Calculated properties

We ran DFT-PBEsol on a lone rhodium adatom at a B step on Rh(111) whose edge has silver in every second site (remark: the same calculation in r2SCAN+rVV10 missed its lab check on barriers; the adatom is metastable, as it's lower once it enters or rearranges the surface; the added element's arrangement is assumed) and found that its E_d on the upper terrace (hop mechanism) is 0.242 eV, its hop barrier for an adatom attached at the step's foot, moving along the step is 0.701 eV, its activation energy for hopping down over the step edge, starting at the upper edge is 1.476 eV, its E_ES (hopping), descent saddle relative to terrace saddle is 1.138 eV, its step-edge exchange barrier for downward transport, referenced to the adatom at the upper edge is 0.392 eV and its Schwoebel barrier for exchange at the step edge (descent saddle less terrace saddle) is 0.054 eV. We ran r2SCAN+rVV10 on a single Mo adatom at a close-packed step on Mo(110) (remark: this method missed its lab check on barriers; the slab's magnetism may be an artefact) and found that its E_d on the upper terrace (hop mechanism) is 0.629 eV, its hop barrier for an adatom attached at the step's foot, moving along the step is 0.656 eV, its activation energy for hopping down over the step edge, starting at the upper edge is 1.595 eV, its E_ES (hopping), descent saddle relative to terrace saddle is 1.417 eV, its step-edge exchange barrier for downward transport, referenced to the adatom at the upper edge is 0.716 eV and its Schwoebel barrier for exchange at the step edge (descent saddle less terrace saddle) is 0.538 eV. When Cu/Ir(111) (single adatom, B step, triangular microfacet) is calculated with RPBE (remark: the same calculation in r2SCAN+rVV10 missed its lab check on barriers), the E_d on the upper terrace (hop mechanism) is 0.140 eV, the hop barrier for an adatom attached at the step's foot, moving along the step is 0.450 eV, the activation energy for hopping down over the step edge, starting at the upper edge is 0.328 eV and the E_ES (hopping), descent saddle relative to terrace saddle is 0.135 eV. We ran DFT-PBEsol on a single Ag adatom at a close-packed step of Cu(100) (remark: the same calculation in r2SCAN+rVV10 missed its lab check on barriers) and found that its E_d on the upper terrace (hop mechanism) is 0.455 eV, its hop barrier for an adatom attached at the step's foot, moving along the step is 0.264 eV, its activation energy for hopping down over the step edge, starting at the upper edge is 0.712 eV, its E_ES (hopping), descent saddle relative to terrace saddle is 0.314 eV, its step-edge exchange barrier for downward transport, referenced to the adatom at the upper edge is 0.771 eV and its Schwoebel barrier for exchange at the step edge (descent saddle less terrace saddle) is 0.372 eV. We ran DFT-PBEsol on a single Ta atom adsorbed at an A-type, square-microfaceted step of Ru(0001) (remark: the same calculation in r2SCAN+rVV10 missed its lab check on barriers) and found that its E_d on the upper terrace (hop mechanism) is 0.491 eV, its hop barrier for an adatom attached at the step's foot, moving along the step is 0.971 eV, its activation energy for hopping down over the step edge, starting at the upper edge is 1.202 eV, its E_ES (hopping), descent saddle relative to terrace saddle is 1.044 eV, its step-edge exchange barrier for downward transport, referenced to the adatom at the upper edge is 0.348 eV and its Schwoebel barrier for exchange at the step edge (descent saddle less terrace saddle) is 0.190 eV. When a lone aluminum adatom at a B step on Al(111) whose edge has indium in every second site is calculated with RPBE (remark: the same calculation in r2SCAN+rVV10 missed its lab check on barriers; the adatom is metastable, as it's lower once it enters or rearranges the surface; the added element's arrangement is assumed), the E_d on the upper terrace (hop mechanism) is 0.069 eV, the hop barrier for an adatom attached at the step's foot, moving along the step is 0.236 eV, the activation energy for hopping down over the step edge, starting at the upper edge is 0.476 eV, the E_ES (hopping), descent saddle relative to terrace saddle is 0.407 eV, the step-edge exchange barrier for downward transport, referenced to the adatom at the upper edge is 0.112 eV and the Schwoebel barrier for exchange at the step edge (descent saddle less terrace saddle) is 0.043 eV. When Ag/Co(0001) (single adatom, B step, triangular microfacet) is calculated with r2SCAN+rVV10 (remark: this method missed its lab check on barriers), the E_d on the upper terrace (hop mechanism) is 0.023 eV, the hop barrier for an adatom attached at the step's foot, moving along the step is 0.221 eV, the activation energy for hopping down over the step edge, starting at the upper edge is 0.452 eV, the E_ES (hopping), descent saddle relative to terrace saddle is 0.445 eV, the step-edge exchange barrier for downward transport, referenced to the adatom at the upper edge is 0.318 eV and the Schwoebel barrier for exchange at the step edge (descent saddle less terrace saddle) is 0.311 eV.